First-principles data

crystal  space group  functional  result
BaZnOTe  #63  r2SCAN+rVV10  field gradient Vzz (Te) -26.8 ×10²¹ V/m²; field gradient's asymmetry (Te) 0.34
C13H11BrO5  #2  r2SCAN+rVV10  field gradient Vzz (Br) 75.0 ×10²¹ V/m²; field gradient's asymmetry (Br) 0.09; quadrupole coupling size (Br) 560 MHz; highest NQR line (Br) 280 MHz
Sr3HoRhO6  #167  r2SCAN  field gradient Vzz (Sr) 4.43 ×10²¹ V/m²; field gradient's asymmetry (Sr) 0.37; quadrupole coupling size (Sr) 32.7 MHz; highest NQR line (Sr) 5.38 MHz; field gradient Vzz (Rh) 3.11 ×10²¹ V/m²; field gradient's asymmetry (Rh) 0.00
TlLuS2  #166  r2SCAN  field gradient Vzz (Tl) -8.38 ×10²¹ V/m²; field gradient's asymmetry (Tl) 0.00; field gradient Vzz (Lu) 3.58 ×10²¹ V/m²; field gradient's asymmetry (Lu) 0.00; quadrupole coupling size (Lu) 302 MHz; highest NQR line (Lu) 64.8 MHz
Cs2Sc2Sb2S  I4/mmm  r2SCAN+rVV10  field gradient Vzz (Cs) -3.08 ×10²¹ V/m²; field gradient's asymmetry (Cs) 0.00; quadrupole coupling size (Cs) 0.255 MHz; highest NQR line (Cs) 0.055 MHz; field gradient Vzz (Sc) -3.53 ×10²¹ V/m²; field gradient's asymmetry (Sc) 0.92
YPt5Ge2  #71  r2SCAN  field gradient Vzz (Y) 6.38 ×10²¹ V/m²; field gradient's asymmetry (Y) 0.03; field gradient Vzz (Ge) 9.64 ×10²¹ V/m²; field gradient's asymmetry (Ge) 0.38; quadrupole coupling size (Ge) 45.7 MHz; highest NQR line (Ge) 7.52 MHz
V8Cr  #139  r2SCAN  field gradient Vzz (Cr) 0.39 ×10²¹ V/m²; field gradient's asymmetry (Cr) 0.69; quadrupole coupling size (Cr) 1.43 MHz; highest NQR line (Cr) 0.770 MHz
Ba2GaAsO  #11  r2SCAN+rVV10  field gradient Vzz (Ga) -10.9 ×10²¹ V/m²; field gradient's asymmetry (Ga) 0.21; quadrupole coupling size (Ga) 44.9 MHz; highest NQR line (Ga) 22.6 MHz; field gradient Vzz (As) -11.9 ×10²¹ V/m²; field gradient's asymmetry (As) 0.62
Fe14IrGa  #65  r2SCAN  field gradient Vzz (Ga) 2.12 ×10²¹ V/m²; field gradient's asymmetry (Ga) 0.42; quadrupole coupling size (Ga) 8.77 MHz; highest NQR line (Ga) 4.51 MHz
Rh6B3As  #11  r2SCAN  field gradient Vzz (As) 5.62 ×10²¹ V/m²; field gradient's asymmetry (As) 0.71; quadrupole coupling size (As) 42.3 MHz; highest NQR line (As) 22.8 MHz
Cu2C4N2H3SCl  #2  r2SCAN+rVV10  field gradient Vzz (S) 16.6 ×10²¹ V/m²; field gradient's asymmetry (S) 0.27; quadrupole coupling size (S) 27.9 MHz; highest NQR line (S) 14.1 MHz; field gradient Vzz (Cl) 4.31 ×10²¹ V/m²; field gradient's asymmetry (Cl) 0.26
RbNp2SbS8  #8  r2SCAN+rVV10  field gradient Vzz (Rb) 2.46 ×10²¹ V/m²; field gradient's asymmetry (Rb) 0.60; quadrupole coupling size (Rb) 7.95 MHz; highest NQR line (Rb) 4.21 MHz; field gradient Vzz (Sb) -21.8 ×10²¹ V/m²; field gradient's asymmetry (Sb) 0.68